First-principles data

1. (100)-oriented Pb₄SnSSe₄ surface [No. 12], 12.3 Å film: MS-PBEl electron affinity 3.7 eV
2. (100)-oriented BeZnSn₂As₄ surface [No. 82], 14.3 Å film: DFT-LDA electron affinity 4.1 eV
3. (100)-oriented CaAl₂Se₄ surface [No. 97], 14.9 Å film: HISS electron affinity 3.0 eV
4. (11-20)-oriented LiBaAlF₆ surface [No. 149], 10.3 Å film: DFT-LDA electron affinity 2.2 eV
5. Fr2ThI6 [P-3m1], (10-10) surface, 7.3 Å film: HISS electron affinity 2.1 eV
6. (101)-oriented La₂Hf₂O₅Se₂ surface [No. 139], 4.0 Å film: HISS+SOC electron affinity 2.1 eV
7. SrThBr₆ [No. 51], freestanding sheet, 2 layers: rVV10 electron affinity 4.4 eV
8. (100)-oriented Ra₂MgF₆ surface [No. 139], 8.2 Å film: HSE06 hybrid DFT electron affinity 1.3 eV
9. (001)-oriented KInGe₂O₆ surface [No. 15], 5.4 Å film: HSE06 hybrid DFT electron affinity 4.2 eV
10. CaCu2Si [R-3m], (11-20) surface, 4.1 Å film: HSE06 hybrid DFT (remark: doubtful) electron affinity 3.5 eV
11. RbAgS3 [C2/c], (001) surface, 7.0 Å film: DFT (PBEsol) electron affinity 3.2 eV
12. BaCu2HfSe4 [I222], (001) surface, 12.7 Å film: HSE06 hybrid DFT electron affinity 3.1 eV